clean cobalt (0001) surface, ordered monolayer of the carboxylic acid C7H6O2 (R-COOH → RCOO* + ½ H2, R = phenyl), 3.81 × 10¹⁴ molecules/cm², 2 per cell by rev-vdW-DF2 (remark: this kind of calculation missed its lab check; such tilts were far too large) -> average inclination of the tails to the substrate normal 10 deg
P substituting for Mo at the coincidence interface of tetragonal MoSi2(110) with Ta-terminated WC-type TaN(0001), area per solute 0.71 nm², supercell with 4:9 surface cells, rotation angle 0.1°, in-plane strains in TaN of 2.8% and 2.5% by PBEsol (remark: the same calculation in r2SCAN missed its lab check; an idealized interface, with no sites tried inside the TaN; the conductor would break within itself first) -> ΔW_sep per solute atom (Rice-Wang), solute on the TaN fracture surface, negative for embrittlement -2.83 eV
lone iridium atom on a free-standing one-layer 1H-WSe2 membrane with one missing Se atom in the top face by HSE06+rVV10 on r2SCAN+rVV10 geometries (remark: not checked against measurements; from below, a trap on the path costs more to leave) -> penetration barrier from above, relative to the landing site 3.60 eV, Eb(bottom→top) through the sheet, referenced to the landing site 0.38 eV
gas-phase dissociative ionization e⁻ + TiF(NMe2) → TiF + NMe2⁺ + 2 e⁻ by ωB97M-V//ωB97X-D3(BJ) (remark: not checked against measurements; unsure, as CCSD(T) disagrees; a ground state's spin is unsure; the ion is taken intact, though it has a lower isomer) -> thermochemical threshold Eth(0 K) 12.27 eV
Al(CH3CH(CH2)CH3)3Br* + ScBr2* → Al(CH3CH(CH2)CH3)2Br* + Sc(CH3CH(CH2)CH3)Br2* on the Al/Sc-terminated Al3Sc(111) surface by optB88-vdW//rev-vdW-DF2 (remark: this method puts whole depositions too far uphill) -> ΔrE for separately adsorbed species -0.73 eV
pair of neutral Cl and Se atoms in vacuum, lowest-lying state found, central collision (b = 0), energy in the centre-of-mass frame by scalar-relativistic MP2 (remark: not checked against measurements) -> distance of closest approach at 1000 eV 0.522 Å
wurtzite Al0.67Sc0.33N containing 8.33 at.% gallium relative to total cations, biaxially strained (+2%) (0001) film, single Al28Sc16Ga4N48 SQS, coherent polarization reversal through the layered hexagonal phase by r2SCAN (remark: not checked against measurements) -> activation barrier for ferroelectric switching 141.0 meV per formula unit, energy offset of the reversed-polarization state from the starting state, without dopant migration 2.6 meV per formula unit
rock-salt phase of Al0.67Sc0.33N containing 2.08 at.% Ca (cation basis) and 2.08 at.% O (anion basis), 0 GPa, Al31Sc16CaN47O quasirandom supercell, single configuration by r2SCAN+rVV10 -> cell volume divided by the number of cation sites 18.95 Å^3
O at the (20-21)[1-210] symmetric tilt grain boundary of hcp Ru, A = 0.72 nm² per solute by PBEsol (remark: only its sign in r2SCAN was checked against measurements) -> effect of solute on work of separation, per solute atom, Rice-Wang (positive = cohesion-enhancing, negative = embrittling), without solute rearrangement to other surface sites -3.01 eV
RuAl (space group Pm-3m), Mn on Al's site by r2SCAN -> point-defect relaxation volume from a 216-site supercell calculation -0.4 Å^3, shortest defect–Ru distance 2.57 Å, net atomic charge of the Mn defect atom from Bader analysis 0.73 e, Mn defect site moment along the supercell's total magnetic moment 2.96 Bohr magnetons
regular network O atom close to the interface of amorphous SiO2 on amorphous InGaZnO4, 1.3 Å into the amorphous InGaZnO4 from interface 1, total charge +1, reaction: O-H → H on another O, sought towards the channel's middle by HSE06 + transition-state theory with a kT/h prefactor (remark: one path at one site in one model; may include a change elsewhere in the stack; not checked against measurements) -> log10 of the zero-point-energy-corrected forward reaction frequency in Hz (s⁻¹) at 125 °C 4.4, log10 of the zero-point-energy-corrected forward reaction frequency in Hz (s⁻¹) at 400 °C 8.1, zero-point-corrected log10 of the reverse reaction rate in s⁻¹ at 125 °C 7.1, zero-point-corrected log10 of the reverse reaction rate in s⁻¹ at 400 °C 9.7
formation of SiCl* and iPr-amd* from SiClN(C(CH3)(NCH(CH3)2))(CH(CH3)2)* on the CoSi(100) surface terminated by Co and Si atoms, iPr-amd: N,N'-diisopropylacetamidinate by rev-vdW-DF2 (remark: this method missed its lab check) -> barrier height from the adsorbed reactant to the transition state 0.12 eV
gaseous RhBr3⁻, quartet, anion of: rhodium tribromide by PBE0-D3(BJ)//ωB97X-D3(BJ) (remark: a ground state's spin is unsure) -> Eel(doublet) − Eel(quartet) 0.15 eV
free-standing TiO2 in the rutile structure (P42/mnm, (001) slab, thickness = 10 cation layers), both in-plane lattice parameters strained by +2%, bare faces by PBEsol on r2SCAN+rVV10 geometries (remark: not checked against measurements; these methods wrongly put other TiO2 phases below rutile) -> energy relative to the bulk rutile (P42/mnm) phase without strain 376.0 meV per cation, energy of the equally strained crystal that it was cut from relative to the bulk rutile (P42/mnm) phase without strain 22.6 meV per cation
NiAl(110) (clean surface), surface Al atom (bonded to 6 Ni and 3 Al, and to F and S of the adsorbate; 0.1 Å above the adsorbate-free surface's top heavy atom) beside reacted SF4 (split into S (on Al and Ni), 2 × F (on Al and Ni) and 2 × F (on Al)), θ = 1.08 nm⁻² by PBEsol ΔSCF on r2SCAN+rVV10 geometries (remark: its lab check passed, but had no case like this; its calibration, in a metal, may not carry over; other products may be lower) -> Al 2p3/2 core-level binding energy (CLBE, Fermi-level reference, aligned to one measured peak) 73.26 eV
monoclinic hafnium(IV) oxide, Ru interstitial, charge +2, spin 1, about Ci symmetry, nucleus: O with 1 Ru at 2.00 Å and 3 Hf at 2.12 to 2.22 Å, 2.0 Å from the atom with the most spin, mean of 2 alike by DD-PBE0 on HSE06 geometries (remark: the ground state is unsure) -> ¹⁷O isotropic hyperfine coupling constant -2.49 MHz, ¹⁷O anisotropic HFCC A_aniso (A∥ = A_iso + 2A_aniso) -2.74 MHz, ¹⁷O nuclear quadrupole coupling e²Qq/h -3.26 MHz, spin-up minus spin-down electron count in the atom's Voronoi cell 0.049 electrons
amorphous In-Ga-Zn-O (In:Ga:Zn = 2:2:1), O atom (bonded to 2 In, 1 Ga and 1 Zn; 2.95 Å from the defect) at interstitial H (charge -1; as H on metal; nearest metals In at 1.7 Å, Ga at 2.5 Å, Ga at 2.6 Å, Ga at 3.3 Å and Ga at 3.3 Å) by r2SCAN (remark: such values missed their lab check; a learned potential made the glass; the structure isn't a minimum in HSE06; usually not the lowest form at this charge) -> nuclear quadrupole coupling constant C_Q of ¹⁷O -3.14 MHz, electric field gradient asymmetry parameter 0.69
P21/c-phase Hf0.5Zr0.5O2 with 12.5% of cation sites La, 6.25% of cation sites Ce and 3.12% of O sites vacant to compensate charge, 0 GPa, Hf13Zr13La4Ce2O62 quasirandom supercell, single configuration by LDA (remark: not checked against measurements) -> mean electronic dielectric constant 5.21
elementary step AlH2F* + * → AlH2* + F* on Rh(111) by optB88-vdW//rev-vdW-DF2 (remark: this method puts whole depositions too far uphill; a bond is so stretched that an adsorbate may be little more than its pieces) -> ΔrE for separately adsorbed species 2.18 eV
gas-phase reaction As(OiPr)3 → As(OiPr)2 + OiPr by a collision-limit estimate on CCSD(T)//PBE0-D3(BJ) (remark: not checked against measurements) -> log10 of an upper bound on the high-pressure rate constant in s⁻¹ at 200 °C -17.1, log10 of an upper bound on the high-pressure rate constant in s⁻¹ at 300 °C -10.6, log10 of an upper bound on the high-pressure rate constant in s⁻¹ at 400 °C -6.0
amorphous SiO2 with 4.1 OH/nm², bis(tert-butylimido)bis(dimethylamido)molybdenum adsorbed on a full inhibitor layer of acetic acid (bound by AcOH + OH* → C2H3O2* + H2O; 3.4 per nm²), 1.45 nm² supercell by transition-state theory on HSE06-D3(BJ)//r2SCAN+rVV10 (remark: not checked against measurements; one patch of a glass that a learned potential made; the slab has a lower form; with estimated vibrations) -> kB T² d ln k_des/dT for molecular desorption at 250 °C 0.81 eV, log10 k_des (k_des in s⁻¹) for desorption of the intact molecule at 150 °C 10.0, log10 k_des (k_des in s⁻¹) for desorption of the intact molecule at 250 °C 11.9, log10 k_des (k_des in s⁻¹) for desorption of the intact molecule at 350 °C 13.1
ferroelectric orthorhombic zirconium(IV) oxide, K interstitial by DD-RSH-CAM -> nearest-neighbour distance dNN of K (neighbour: O), charge +1 2.30 Å, nearest-neighbour distance dNN of K (neighbour: O), charge 0 2.30 Å
TiN(111), with a full layer of O in the places of the next N, and H on one O in three, Mo atom (in ClMoO2; bonded to 2 O and Cl, and to O of the surface) of the adsorbed product of the step O-H* + MoO2Cl2 → O-MoO2Cl* + HCl, coverage 1.08 per nm² by r2SCAN+rVV10 (remark: an idealized termination; the product may have lower forms) -> length of the Mo–O bond 1.70 Å, length of the Mo–Cl bond 2.25 Å, Mo–O(surf) bond length 1.91 Å, height above the topmost non-hydrogen atom of the adsorbate-free surface 2.0 Å
amorphous In-Zn oxide (In:Zn = 1:1), Zn atom (bonded to 5 O at 1.94 to 2.35 Å), defect-free, quenched sample 3 by r2SCAN (remark: such values missed their lab check; a learned potential made the glass) -> ⁶⁷Zn C_Q -20.7 MHz, electric field gradient asymmetry parameter 0.49
gas-phase dissociation Ta(O)Me2⁺ → Ta(O)Me + CH3⁺ by ωB97M-V//ωB97X-D3(BJ) (remark: not checked against measurements; spin-contaminated) -> E_diss at 0 K 5.77 eV
pristine W(110), reaction WCl5 → WCl4* + Cl* at a full inhibitor layer of aniline (bound by aniline → C6H6N* + ½ H2; 2.0 per nm²), supercell area 1.48 nm², p_gas = 10 Pa by transition-state theory on rev-vdW-DF2//r2SCAN+rVV10 (remark: not checked against measurements; from a constrained structure, not a true saddle; the inhibitors move aside, over an unknown barrier; the product can fall back, so it assumes a further step that takes 1 s; with estimated vibrations) -> log10 of the site-normalized net reaction rate in s⁻¹ at 250 °C, with competing channels neglected 2.3, log10 of the site-normalized net reaction rate in s⁻¹ at 400 °C, with competing channels neglected 1.8, log10 of the site-normalized net reaction rate in s⁻¹ at 550 °C, with competing channels neglected 1.5
Al(CH3CH(CH2)CH3)Br2/γ-TiAl(110) (Al termination) by RPBE//rev-vdW-DF2 (remark: the same calculation in rev-vdW-DF2 missed its lab check) -> adsorption energy E_ads (negative = bound) -0.81 eV, formation energy taking Al(s), HBr(g), CH4(g) and H2(g) as the reference states 0.24 eV
amorphous InGaZnO4, O atom (bonded to 1 In, 2 Ga and 1 Zn; 3.46 Å from the defect) at interstitial H (charge +1; as a hydroxyl; nearest metals Ga at 2.6 Å, In at 2.6 Å, Zn at 2.6 Å, Zn at 2.9 Å and Ga at 3.2 Å) by LAK on r2SCAN geometries (remark: such values missed their lab check; a learned potential made the glass; includes a lasting rearrangement of the glass; the sign means little, as η is near 1) -> nuclear quadrupole coupling constant C_Q of ¹⁷O -2.91 MHz
3C-SiC (space group F-43m), N migration by the vacancy mechanism, path: the lowest for long-range travel, on Si's site, paired with a vacancy of Si, charge -1 by r2SCAN (remark: a rival form or path lies close; not checked against measurements) -> migration barrier at a hydrostatic volumetric strain of -1.5% 6.292 eV, migration barrier at a hydrostatic volumetric strain of +1.5% 5.902 eV, activation energy for migration in the most favorable orientation, (001) biaxial strain of -2% 6.310 eV, activation energy for migration in the most favorable orientation, (001) biaxial strain of +2% 5.736 eV, Em under [110] uniaxial stress at -1% strain (most favourable orientation) 5.985 eV, Em under [110] uniaxial stress at +1% strain (most favourable orientation) 5.940 eV
GeCl4 + SiH2Cl2 → GeCl3SiHCl2 + HCl silylation transition state in the gas phase, on the S = 0 spin surface by ωB97X-D3(BJ) -> bond-breaking Ge···Cl distance 2.53 Å, order of the breaking germanium-chlorine bond from Mayer analysis 0.53, bond-breaking H···Si distance 1.78 Å, order of the breaking hydrogen-silicon bond from Mayer analysis 0.32, length of the forming Ge–Si bond 2.70 Å, Mayer bond order of the forming Ge-Si bond 0.46
Sc-for-Ti substitution at the (100) 180° domain wall of tetragonal PbTiO3, film lattice parameters a and b pinned to SrTiO3, defect charge -1, on site (0.5, 0.5, 0.5) of the non-polar prototype cell, one defect in every 65 Å² of wall plane, wall held planar throughout its motion by HSE06 on r2SCAN+rVV10 geometries (remark: not checked against measurements; uncorrected for its images' field, which can attract the wall; may not be converged with the cell's length) -> domain-wall step barrier through the defect, easier direction 0.238 eV, harder-direction activation barrier for a domain-wall step across the defect 0.238 eV, overall energy barrier for the domain wall to pass the defect, easier direction 0.530 eV, highest overall energy barrier for domain-wall motion past the defect in the harder direction 0.532 eV
interstitial Ca in amorphous AlN, charge q = +2, EF − E_VBM = Eg/2, mean of the per-cell minimum-energy sites by DD-PBE0 on r2SCAN geometries (remark: not checked against measurements; a learned potential made the glass) -> incorporation energy relative to an isolated Ca atom -2.29 eV